Computed values

Compound  Space group  Case  Method  Remark  Result
amorphous indium gallium zinc oxide with an atomic ratio of In:Ga:Zn = 1:2:1  -  O atom (bonded to 2 In and 2 Ga; 3.89 Å from the defect) at interstitial H (charge +1; as a hydroxyl; nearest metals Zn at 2.3 Å, In at 2.4 Å, Ga at 2.6 Å, In at 2.6 Å and Ga at 2.8 Å)  HSE06 on r2SCAN geometries  such values missed their lab check; a learned potential made the glass; the sign means little, as η is near 1  quadrupole coupling C_Q of ¹⁷O -1.81 MHz
elementary step Al(CH3)3(ads) + CuI(ads) → Al(CH3)3I(ads) + Cu(ads) on θ-CuAl2(101) (Al/Cu termination)  -  -  optB88-vdW//rev-vdW-DF2  this method puts whole depositions too far uphill  reaction energy (each species adsorbed separately) 0.22 eV
the reaction Al(CH3)Cl* → Al(CH3)* + Cl* on Rh(100)  -  -  r2SCAN+rVV10//rev-vdW-DF2  this method puts whole depositions too far uphill  reaction energy (each species adsorbed separately) -0.68 eV
Mo  Im-3m  randomly placed Zr atoms on Mo sites, 12.0 per 100 lattice sites, atoms at rest, averaged over directions  LDA + Kubo-Greenwood on PBEsol geometries  -  residual resistivity 11.1 μΩ cm; residual resistivity per defect concentration 0.92 μΩ cm per % of sites